At the B3LYP-D4/C-PCM with no outer waters level, aqueous [Ge(C2H2O3)(OH)3]⁻ (trigonal bipyramidal, singlet, ligand bound by 1 alcohol O and 1 carboxyl O; ligand, in any protonation state: glycolate) shows a largest harmonic wavenumber of 3806 cm⁻¹.
According to B3LYP-D4/C-PCM with no outer waters, [AsO(C2H4NO2)2(OH)2]⁻(aq) (trigonal bipyramidal, singlet, ligand bound by 2 amine N; ligand, in any protonation state: glycinate) has a largest harmonic wavenumber of 3512 cm⁻¹.
At the B3LYP-D4/C-PCM with no outer waters level, [GeCl3]⁻(aq) (singlet, trigonal-pyramidal structure) shows a largest harmonic wavenumber of 289 cm⁻¹.
At the B3LYP-D4/C-PCM with no outer waters level, aqueous [Sn(C2O4)2(H2O)2] (octahedral, singlet, ligand bound by 4 carboxyl O; ligand, in any protonation state: oxalate) shows a largest harmonic wavenumber of 3746 cm⁻¹.